First-principles data

Q: What does optB88-vdW on rev-vdW-DF2 geometries give for an ordered monolayer of the alkyne C6H10 (R-C≡CH → RCC* + ½ H2, R = butyl) on pristine (100) face of TiN (surface density 3.2 molecules per nm², 2 in each cell) (remark: not checked against measurements)?
A: The reaction energy per molecule relative to the uncoated surface and gas-phase molecules (negative = favorable) is -0.91 eV.

Task: estimate the BEEF-vdW on rev-vdW-DF2 geometries result for an ordered monolayer of the phosphonic acid C18H39O3P (R-PO(OH)2 → RPO3H* + H*, R = octadecyl, H* on a surface anion) on bare wurtzite ZnO(10-10) (surface density 3.98 molecules per nm², 2 in each cell) (remark: not checked against measurements; a proton has passed between the heads, so the equation gives their average form).
Answer: reaction energy per molecule relative to the uncoated surface and gas-phase molecules (negative = favorable) -3.66 eV

Task: estimate the rev-vdW-DF2 result for an ordered monolayer of the thiol C2H6S (R-SH → RS* + ½ H2, R = ethyl) on clean Cu(100) (surface density 4.51 molecules per nm², 2 in each cell) (remark: not checked against measurements; without the metal adatoms that real thiolates bind).
Answer: reaction energy per molecule relative to the uncoated surface and gas-phase molecules (negative = favorable) -1.53 eV and area-normalised energy of reaction between the uncoated substrate and the vapour (negative when exothermic) -6.9 eV/nm²

Q: What does rev-vdW-DF2 give for an ordered monolayer of the silanetriol C12H28O3Si (O-H* + R-Si(OH)3 → O-Si(OH)2R* + H2O, R = dodecyl) on β-Si3N4(0001) with 6.0 OH and 6.0 NH per nm² (4 molecules per nm², 2 per cell) (remark: not checked against measurements; the silanes aren't cross-linked)?
A: The reaction energy per molecule relative to the uncoated surface and gas-phase molecules (negative = favorable) is -1.17 eV and the area-normalised energy of reaction between the uncoated substrate and the vapour (negative when exothermic) is -4.7 eV/nm².

Task: estimate the BEEF-vdW on rev-vdW-DF2 geometries result for an ordered monolayer of the alkyne C14H26 (Si-H* + R-C≡CH → Si-CH=CHR*, R = dodecyl) on hydrogen-terminated silicon (100) 2×1 surface with one hydrogen atom on every dimer atom (surface density 3.38 molecules per nm², 2 in each cell) (remark: not checked against measurements).
Answer: reaction energy per molecule relative to the uncoated surface and gas-phase molecules (negative = favorable) -2.44 eV

Q: What does optB88-vdW on rev-vdW-DF2 geometries give for an ordered monolayer of the carboxylic acid C13H26O2 (R-COOH → RCOO* + H*, R = dodecyl, H* on a surface anion) on bare monoclinic HfO2(001) (2.53 molecules per nm², 2 per cell) (remark: not checked against measurements; includes a rearrangement of the surface)?
A: The reaction energy per molecule relative to the uncoated surface and gas-phase molecules (negative = favorable) is -3.88 eV.

Task: estimate the BEEF-vdW on rev-vdW-DF2 geometries result for an ordered monolayer of the phosphonic acid C6H7O3P (R-PO(OH)2 → RPO3H* + H*, R = phenyl, H* on a surface anion) on bare Cu2O(111) (4.84 molecules per nm², 3 per cell) (remark: not checked against measurements; a non-stoichiometric surface may be more stable; not every molecule is bonded to the surface; protons moved, so the layer isn't quite the equation's product; includes a rearrangement of the surface).
Answer: reaction energy per molecule relative to the uncoated surface and gas-phase molecules (negative = favorable) -1.60 eV

Q: What does BEEF-vdW on rev-vdW-DF2 geometries give for an ordered monolayer of the silanetriol C18H40O3Si (O-H* + R-Si(OH)3 → O-Si(OH)2R* + H2O, R = octadecyl) on 4H-SiC(0001), with one OH on each top Si atom (surface density 4.07 molecules per nm², 1 in each cell) (remark: not checked against measurements; on the hexagonally stacked one of this polytype's two terraces; the silanes aren't cross-linked)?
A: The reaction energy per molecule relative to the uncoated surface and gas-phase molecules (negative = favorable) is -1.06 eV.